Calculated properties

Compound & Space group & Case & Method & Shortest Mg–F bond length, q = +1 [Å] & Mg displacement from the ideal lattice site, charge state +1 [Å] & Shortest Mg–F bond length, q = 0 [Å] & Mg displacement from the ideal lattice site, charge state 0 [Å] & Shortest Mg–F bond length, q = -1 [Å] & Mg displacement from the ideal lattice site, charge state -1 [Å] \\
\hline
alpha-AlF3 & R-3c & Mg on Al's site & DD-RSH-CAM & 1.76 & 0.49 & 1.80 & 0.27 & 1.90 & 0.00 \\